Calculated properties

La2Ir4InSi3 [#115] / r2SCAN / 11 component of the elastic stiffness tensor in Voigt notation: 217 GPa / 12 component of the elastic stiffness tensor in Voigt notation: 148 GPa / 13 component of the elastic stiffness tensor in Voigt notation: 130 GPa / 33 component of the elastic stiffness tensor in Voigt notation: 239 GPa / 44 component of the elastic stiffness tensor in Voigt notation: 63.0 GPa / 66 component of the elastic stiffness tensor in Voigt notation: 62.2 GPa
C10H11BrO [#4] / r2SCAN+rVV10 / 44 component of the elastic stiffness tensor in Voigt notation: 9.9 GPa / 55 component of the elastic stiffness tensor in Voigt notation: 7.7 GPa / 66 component of the elastic stiffness tensor in Voigt notation: 5.2 GPa / 15 component of the elastic stiffness tensor in Voigt notation: 3.3 GPa / 25 component of the elastic stiffness tensor in Voigt notation: -1.8 GPa / 35 component of the elastic stiffness tensor in Voigt notation: 0.6 GPa
SrLaMnN4 [P21/m] / r2SCAN / 11 component of the elastic stiffness tensor in Voigt notation: 129 GPa / 12 component of the elastic stiffness tensor in Voigt notation: 46.3 GPa / 13 component of the elastic stiffness tensor in Voigt notation: 66.8 GPa / 22 component of the elastic stiffness tensor in Voigt notation: 129 GPa / 23 component of the elastic stiffness tensor in Voigt notation: 49.1 GPa / 33 component of the elastic stiffness tensor in Voigt notation: 105 GPa
C2H10CeCl3O3 [P-1] / r2SCAN+rVV10 / 11 component of the elastic stiffness tensor in Voigt notation: 36.9 GPa / 12 component of the elastic stiffness tensor in Voigt notation: 15.5 GPa / 13 component of the elastic stiffness tensor in Voigt notation: 12.7 GPa / 22 component of the elastic stiffness tensor in Voigt notation: 56.0 GPa / 23 component of the elastic stiffness tensor in Voigt notation: 13.9 GPa / 33 component of the elastic stiffness tensor in Voigt notation: 29.9 GPa
V4Ni2P3 [Amm2] / r2SCAN / 44 component of the elastic stiffness tensor in Voigt notation: 123 GPa / 55 component of the elastic stiffness tensor in Voigt notation: 132 GPa / 66 component of the elastic stiffness tensor in Voigt notation: 123 GPa
Y6NiSe5 [C2/m] / r2SCAN / 11 component of the elastic stiffness tensor in Voigt notation: 125 GPa / 12 component of the elastic stiffness tensor in Voigt notation: 32.9 GPa / 13 component of the elastic stiffness tensor in Voigt notation: 43.8 GPa / 22 component of the elastic stiffness tensor in Voigt notation: 125 GPa / 23 component of the elastic stiffness tensor in Voigt notation: 42.9 GPa / 33 component of the elastic stiffness tensor in Voigt notation: 111 GPa
VNiB3 [#63] / r2SCAN / 11 component of the elastic stiffness tensor in Voigt notation: 470 GPa / 12 component of the elastic stiffness tensor in Voigt notation: 155 GPa / 13 component of the elastic stiffness tensor in Voigt notation: 148 GPa / 22 component of the elastic stiffness tensor in Voigt notation: 625 GPa / 23 component of the elastic stiffness tensor in Voigt notation: 142 GPa / 33 component of the elastic stiffness tensor in Voigt notation: 617 GPa
La2HfO5 [#62] / r2SCAN / 44 component of the elastic stiffness tensor in Voigt notation: 78.6 GPa / 55 component of the elastic stiffness tensor in Voigt notation: 62.0 GPa / 66 component of the elastic stiffness tensor in Voigt notation: 59.6 GPa
calcium metavanadate (CaV2O6) [#12] / r2SCAN / 11 component of the elastic stiffness tensor in Voigt notation: 96.7 GPa / 12 component of the elastic stiffness tensor in Voigt notation: 57.8 GPa / 13 component of the elastic stiffness tensor in Voigt notation: 33.5 GPa / 22 component of the elastic stiffness tensor in Voigt notation: 217 GPa / 23 component of the elastic stiffness tensor in Voigt notation: 46.5 GPa / 33 component of the elastic stiffness tensor in Voigt notation: 104 GPa
LaAuZnP2 [#156] / r2SCAN (remark: elastically unstable) / 11 component of the elastic stiffness tensor in Voigt notation: 156 GPa / 12 component of the elastic stiffness tensor in Voigt notation: 49.5 GPa / 13 component of the elastic stiffness tensor in Voigt notation: 43.4 GPa / 33 component of the elastic stiffness tensor in Voigt notation: 149 GPa / 44 component of the elastic stiffness tensor in Voigt notation: -13.5 GPa / 14 component of the elastic stiffness tensor in Voigt notation: -1.2 GPa
LaMg9Ag3 [#12] / r2SCAN / 44 component of the elastic stiffness tensor in Voigt notation: 42.8 GPa / 55 component of the elastic stiffness tensor in Voigt notation: 16.5 GPa / 66 component of the elastic stiffness tensor in Voigt notation: 22.1 GPa / 15 component of the elastic stiffness tensor in Voigt notation: 1.0 GPa / 25 component of the elastic stiffness tensor in Voigt notation: -7.5 GPa / 35 component of the elastic stiffness tensor in Voigt notation: 2.1 GPa
La4BiSb2Te [#10] / r2SCAN+rVV10 / 46 component of the elastic stiffness tensor in Voigt notation: 20.7 GPa